DFT results

formula, space group, case, functional, remark, formation energy [eV]
SrB4O7, "Pmn2_1, orthorhombic", "neutral missing B atom, site 4b at 0.25 0.82 1.0, B-rich", DFT (r2SCAN), -, 9.70
Ba7SrTi8O24, I4mm, "neutral Ba vacancy, site 2a at 0 0 0.25, Ba-rich", DFT (r2SCAN), -, 9.30
BaV4O9, "P2/c, monoclinic", "neutral missing vanadium atom, site 4g at 0.43 0.25 0.05, V-rich", r2SCAN+U, -, 4.64
Mg2SiO4, "Cmc2_1, orthorhombic", "neutral missing Mg atom, site 4a at 0 0.36 0.17, Mg-rich", DFT (r2SCAN), -, 8.07
ZnIn2Se4, "I-4, tetragonal", "neutral missing In atom, site 2c at 0 0.5 0.25, In-rich", r2SCAN+rVV10, -, 3.65
D022 TiAl3, -, "neutral missing Ti atom, Ti-rich", DFT (r2SCAN), -, 2.63
Sr2CrN3, "P-1, triclinic", "neutral missing Cr atom, Cr-rich", DFT (r2SCAN), -, 4.91
BiGa2Al(BO3)4, "C2, monoclinic", "neutral missing Ga atom, Ga-rich", DFT (r2SCAN), -, 10.11
M-YNbO4, -, "neutral missing O atom, site 8f at 0.25 0.47 0.2, O-rich", DFT (r2SCAN), -, 6.11
Ca6Ir2Ag, "Immm, orthorhombic", "neutral missing Ag atom, site 2b at 0 0.5 0.5, Ag-rich", DFT (r2SCAN), -, 1.16
Au3In, "Pmmn, orthorhombic", "neutral missing Au atom, site 4e at 0.25 0.0 0.67, Au-rich", DFT (r2SCAN), -, 0.19
Rh2Zn11, "I-43m, cubic", "neutral missing Rh atom, Rh-rich", DFT (r2SCAN), -, 1.92
CaGa2O4, Pna21, "neutral O vacancy, site 4a at 0.03 0.48 0.61, O-rich", DFT (r2SCAN), -, 3.99
B19 VPt, -, "neutral missing Pt atom, Pt-rich", DFT (r2SCAN), -, 3.47
Ag3In(PO4)2, "C2/m, monoclinic", "neutral missing O atom, site 4i at 0.24 0 0.11, O-rich", DFT (r2SCAN), "Another defect let the crystal relax to a form that is 3 meV per atom lower, so the crystal is unstable at 0 K", 3.45
LaPdIn2, "Cmcm, orthorhombic", "neutral missing Pd atom, Pd-rich", DFT (r2SCAN), -, 1.98
Pt2Si3, "P6_3/mmc, hexagonal", "neutral missing Si atom, site 4f at 1/3 2/3 0.56, Si-rich", DFT (r2SCAN), -, 0.60
oP10-CrB4, -, "neutral missing B atom, site 4g at 0.23 0.68 0, B-rich", DFT (r2SCAN), -, 2.53
xenotime YPO4, "I4_1/amd, tetragonal", "neutral missing Y atom, Y-rich", DFT (r2SCAN), -, 17.02
AgInSeS, Cc, "neutral In vacancy, In-rich", r2SCAN+rVV10, -, 4.09
AgZnCr4Se8, F-43m, "neutral Zn vacancy, Zn-rich", DFT (r2SCAN), -, 2.48
Th8Tc3Te4S, "R-3m, rhombohedral", "neutral missing Th atom, site 18h at 0.16 0.84 0.1, Th-rich", r2SCAN+rVV10, -, 2.95
BaPdS2, Cmcm, "neutral Pd vacancy, Pd-rich", r2SCAN+rVV10, -, 1.47
Ag2AlBS4, "I-4, tetragonal", "neutral missing B atom, B-rich", DFT (r2SCAN), -, 3.77
BaLa2Te4, "Pnma, orthorhombic", "neutral missing La atom, site 4c at 0.44 0.25 0.89, La-rich", r2SCAN+rVV10, -, 6.71
Ca2LaZn4Si4, "Immm, orthorhombic", "neutral missing Zn atom, site 4j at 0.5 0 0.25, Zn-rich", DFT (r2SCAN), -, 0.99
GaAl2As3, Cc, "neutral Ga vacancy, Ga-rich", DFT (r2SCAN), -, 4.16
ordered Cd0.5Zn0.5Se, "P-4m2, tetragonal", "neutral missing Zn atom, Zn-rich", r2SCAN+rVV10, -, 3.69
Sr5(PO4)3F, P63/m, "neutral Sr vacancy, site 4f at 1/3 2/3 -0.0, Sr-rich", DFT (r2SCAN), -, 11.24
ordered WSe0.5S1.5, "P-6m2, hexagonal", "neutral missing W atom, site 1b at 0 0 0.5, W-rich", r2SCAN+rVV10, -, 5.53
double perovskite Ba2MgMoO6, -, "neutral missing Mg atom, Mg-rich", DFT (r2SCAN), -, 8.98
perovskite BiRhO3, -, "neutral missing Rh atom, Rh-rich", DFT (r2SCAN), -, 0.58